[DFT (r2SCAN)] fcc Ag Σ9 (221)[1-10] symmetric tilt GB, pulled along its normal at 0 K with the lateral lattice held, 80-site bicrystal 5.8 Å across at its narrowest with boundaries 14 Å apart, 450 eV cutoff, strain counted from the clean bicrystal's length (remark: not fully relaxed): radius of the largest void, to the nearest nucleus (at 24% strain) = 4.0 Å, largest lateral slip between neighbouring atoms (at 24% strain) = 2.5 Å